{"formula": "Sn3Sr2Zn5", "sg": "P4mm, No. 99", "case": "neutral Sr-site vacancy (next to 4 Sn and 12 Zn), 30-atom cell", "xc": "PBEsol", "near-Fermi-level density of states (DOS, window half-width ≈ 0.4 eV) [states/eV per atom]": 0.309}
{"formula": "Ag3Ba4Ga", "sg": "Pmm2, No. 25", "case": "neutral Ba-site vacancy (next to 3 Ag and 4 Ga), 32-atom cell", "xc": "HSE06", "near-Fermi-level density of states (DOS, window half-width ≈ 0.4 eV) [states/eV per atom]": 0.641}
{"formula": "HfMgPd2", "sg": "Fm-3m, No. 225", "xc": "SG4", "near-Fermi-level density of states (DOS, window half-width ≈ 0.4 eV) [states/eV per atom]": 0.593}
{"formula": "Sr2Au2Sb", "sg": "Immm", "case": "Bi substituting for Sb, 25% Bi", "xc": "r2SCAN", "near-Fermi-level density of states (DOS, window half-width ≈ 0.4 eV) [states/eV per atom]": 0.412}
{"formula": "Y2CuO4", "sg": "Cmce", "case": "Zr substituting for Y, 1 in 8", "xc": "rev-vdW-DF2", "near-Fermi-level density of states (DOS, window half-width ≈ 0.4 eV) [states/eV per atom]": 0.124}
{"formula": "HfRhCoIn", "sg": "I-4m2", "case": "Cu substituting for Rh, 1 in 8", "xc": "PBEsol", "near-Fermi-level density of states (DOS, window half-width ≈ 0.4 eV) [states/eV per atom]": 0.564, "degree of spin polarisation around EF [%]": -0.20, "M_tot per cell [μ_B]": 0.115, "maximum atom-resolved spin moment [μ_B]": 0.978}
{"formula": "CoNi2", "sg": "Immm, No. 71", "xc": "r2SCAN", "near-Fermi-level density of states (DOS, window half-width ≈ 0.4 eV) [states/eV per atom]": 0.898, "degree of spin polarisation around EF [%]": -69.63, "maximum atom-resolved spin moment [μ_B]": 2.022}
{"formula": "Al4CuLa2Pd3", "sg": "P-4m2, No. 115", "case": "Ni replacing Cu, 1 in 4", "xc": "PBEsol", "near-Fermi-level density of states (DOS, window half-width ≈ 0.4 eV) [states/eV per atom]": 0.722}
{"formula": "Al4CoCu2", "sg": "R-3m, No. 166", "xc": "LDA", "near-Fermi-level density of states (DOS, window half-width ≈ 0.4 eV) [states/eV per atom]": 0.473, "degree of spin polarisation around EF [%]": -17.13, "maximum atom-resolved spin moment [μ_B]": 0.638}
{"formula": "AlCTa2 MAX phase", "case": "Cd replacing Ta, 1 in 16", "xc": "HSE06", "near-Fermi-level density of states (DOS, window half-width ≈ 0.4 eV) [states/eV per atom]": 0.240}
{"formula": "Al2PdTi3", "sg": "Cmmm, No. 65", "case": "Au replacing Pd, 1 in 6", "xc": "PBEsol", "near-Fermi-level density of states (DOS, window half-width ≈ 0.4 eV) [states/eV per atom]": 0.984}
{"formula": "Cu6PtZn", "sg": "P4/mmm, No. 123", "xc": "HISS", "near-Fermi-level density of states (DOS, window half-width ≈ 0.4 eV) [states/eV per atom]": 0.206}
{"formula": "Au2BaMg5", "sg": "Immm, No. 71", "case": "Ca replacing Mg (2-fold site), 1 in 20", "xc": "optPBE-vdW", "near-Fermi-level density of states (DOS, window half-width ≈ 0.4 eV) [states/eV per atom]": 0.567}
{"formula": "Fe2Mg", "sg": "P6_3/mmc, No. 194", "case": "neutral Fe antisite on the Mg site, 36-atom cell", "xc": "PBEsol", "near-Fermi-level density of states (DOS, window half-width ≈ 0.4 eV) [states/eV per atom]": 1.009, "degree of spin polarisation around EF [%]": -8.48, "M_tot per cell [μ_B]": 41.33, "maximum atom-resolved spin moment [μ_B]": 2.782}
{"formula": "Au7BaPd5", "sg": "C2, No. 5", "xc": "PBEsol", "near-Fermi-level density of states (DOS, window half-width ≈ 0.4 eV) [states/eV per atom]": 0.498}
{"formula": "Fe2CoPt3", "sg": "P4/mmm", "case": "Ni substituting for Fe (site 2 of 2), 12.5% Ni", "xc": "v2-sregTM", "near-Fermi-level density of states (DOS, window half-width ≈ 0.4 eV) [states/eV per atom]": 0.785, "degree of spin polarisation around EF [%]": -50.05, "M_tot per cell [μ_B]": 34.07, "maximum atom-resolved spin moment [μ_B]": 3.203}
{"formula": "BaSr3Zn2", "sg": "C2/m", "case": "neutral Zn vacancy (site 1 of 2), 36-atom cell", "xc": "r2SCAN+SOC", "near-Fermi-level density of states (DOS, window half-width ≈ 0.4 eV) [states/eV per atom]": 1.142}
{"formula": "YAg2Si2", "sg": "I4/mmm", "case": "neutral Si interstitial, 25-atom cell", "xc": "HSE06", "near-Fermi-level density of states (DOS, window half-width ≈ 0.4 eV) [states/eV per atom]": 0.191}
{"formula": "Zr8Al2C3N3", "sg": "P-3m1", "case": "P substituting for C (site 1 of 2), 1 in 9", "xc": "HSE06", "near-Fermi-level density of states (DOS, window half-width ≈ 0.4 eV) [states/eV per atom]": 0.252}
{"formula": "AlPt7", "sg": "Fm-3m, No. 225", "xc": "HSE06", "near-Fermi-level density of states (DOS, window half-width ≈ 0.4 eV) [states/eV per atom]": 0.770}
{"formula": "ordered Ti0.5Hf0.5Pd3", "sg": "P4/mmm, No. 123", "xc": "r2SCAN", "near-Fermi-level density of states (DOS, window half-width ≈ 0.4 eV) [states/eV per atom]": 0.679}
{"formula": "ZrTiGeSi3", "sg": "C2221", "xc": "r2SCAN+rVV10", "near-Fermi-level density of states (DOS, window half-width ≈ 0.4 eV) [states/eV per atom]": 0.353}
{"formula": "FeS4V2", "sg": "C2/m, No. 12", "xc": "TPSS", "near-Fermi-level density of states (DOS, window half-width ≈ 0.4 eV) [states/eV per atom]": 0.752, "degree of spin polarisation around EF [%]": -5.99, "maximum atom-resolved spin moment [μ_B]": 2.346}
{"formula": "Ca2CoPt3Si4", "sg": "P-4m2", "case": "neutral Si vacancy (site 1 of 3), 30-atom cell", "xc": "HISS", "remark": "doubtful: the cells may be in different spin or electronic states, so their differences needn't come from the stated change", "near-Fermi-level density of states (DOS, window half-width ≈ 0.4 eV) [states/eV per atom]": 0.351, "degree of spin polarisation around EF [%]": 2.73, "M_tot per cell [μ_B]": 5.281, "maximum atom-resolved spin moment [μ_B]": 1.840}